Simulation summary

intermetallic Ta2AgCu5 (P4/mmm) was studied in DFT-r2SCAN, where its D(E) averaged from about 0.2 eV below to about 0.2 eV above EF equals 0.349 states/eV per atom.

Within LDA (VWN), InGeTe2 (R-3m) (-1% uniaxial strain along [1-100]) is found to have a D(E) averaged from about 0.2 eV below to about 0.2 eV above EF of 0.434 states/eV per atom and an average Fermi velocity of 7.204 10⁵ m/s.

Within SCAN+rVV10, Co2PbGe2 (P-3m1) is found to have a D(E) averaged from about 0.2 eV below to about 0.2 eV above EF of 0.633 states/eV per atom.

Within DFT-r2SCAN, the lanthanum gallium germanide LaGa2Ge2 (I4/mmm) is found to have a D(E) averaged from about 0.2 eV below to about 0.2 eV above EF of 0.349 states/eV per atom, a ħω_p (directional average) of 6.360 eV, a Drude plasma frequency for light polarized in the basal plane of 7.561 eV, a Drude plasma frequency for light polarized along c of 2.649 eV, a ρ0λ averaged over transport directions of 12.64 10⁻¹⁶ Ω m² and a basal-plane resistivity scaling figure of merit (ρ0λ) of 9.449 10⁻¹⁶ Ω m².

TaSiP (P4/nmm) was studied in DFT-r2SCAN, where its D(E) averaged from about 0.2 eV below to about 0.2 eV above EF equals 0.217 states/eV per atom, its ħω_p (directional average) equals 2.613 eV, its Drude plasma frequency for light polarized in the basal plane equals 2.617 eV, its Drude plasma frequency for light polarized along c equals 2.604 eV, its ρ0λ averaged over transport directions equals 34.17 10⁻¹⁶ Ω m² and its basal-plane resistivity scaling figure of merit (ρ0λ) equals 32.45 10⁻¹⁶ Ω m².

the tantalum niobium tungsten sulfide Ta2NbWS6 (R3) was studied in DFT (LDA), where its D(E) averaged from about 0.2 eV below to about 0.2 eV above EF equals 0.552 states/eV per atom.

Within optB88-vdW, the barium beryllium antimonide BaBe2Sb2 (I4/mmm) is found to have a D(E) averaged from about 0.2 eV below to about 0.2 eV above EF of 0.074 states/eV per atom.

intermetallic LuZnGa2 (P4/mmm) was studied in mBEEF, where its D(E) averaged from about 0.2 eV below to about 0.2 eV above EF equals 0.259 states/eV per atom and its average Fermi velocity equals 9.720 10⁵ m/s.

Within DFT-PBEsol, intermetallic WRh3 (Pm-3m) is found to have a D(E) averaged from about 0.2 eV below to about 0.2 eV above EF of 0.721 states/eV per atom, an average Fermi velocity of 3.910 10⁵ m/s, a VRH shear modulus G of 176.6 GPa, a modulus of elasticity (Hill average) of 447.2 GPa, a second-order elastic constant C11 of 502.9 GPa and a second-order elastic constant C12 of 227.5 GPa.

Within rMS-RPBEl, PtF3 (R-3c) (remark: doubtful: it relaxed to a cell whose proportions differ from the given one's by over 8%) is found to have a D(E) averaged from about 0.2 eV below to about 0.2 eV above EF of 0.581 states/eV per atom.

Within DFT (LDA), ordered Rb0.5K0.5Se3 (C2/m) is found to have a D(E) averaged from about 0.2 eV below to about 0.2 eV above EF of 0.909 states/eV per atom.

Within DFT-r2SCAN, intermetallic Ca2Pd2In (Immm) (fixed Ca2Pd2Ag cell) is found to have a D(E) averaged from about 0.2 eV below to about 0.2 eV above EF of 0.541 states/eV per atom, a ħω_p (directional average) of 5.241 eV and a ρ0λ averaged over transport directions of 12.56 10⁻¹⁶ Ω m².